1. ZnSe (space group P6₃mc), cell parameters taken from ZnS: HSE calculated E_gap 3.03 eV [lab value: unstrained ZnSe (zincblende, F-43m): band gap 2.7 eV (298 K)]